Calculated properties

TiPd$_{2}$ (space group I4/mmm, #139), Cd at the Pd position (CdPd), substituted fraction x = 1/18 | HSE (remark: doubtful: it includes the strain energy of another functional's geometry) | substitution energy 0.48 eV
YScGe$_{2}$ (space group Pmc2$_{1}$, #26), (010) slab, d$_{slab}$ = 16.7 Å | r²SCAN | density of states within about 0.2 eV of the Fermi level 0.587 states/eV per atom
SrCaAg$_{4}$Ge$_{2}$S$_{8}$ (space group P222, #16) | HSE | mean distance from Ca to its 8 nearest neighbours 3.158 Å
Pd16Se7 (space group I-43m), Mn substituting for Pd (6-fold site), 1 in 32 | r²SCAN | density of states within about 0.4 eV of the Fermi level 0.522 states/eV per atom | spin polarisation near the Fermi level 1.36 % | net spin moment of the cell 4.845 μB | largest spin moment on one atom 4.363 μB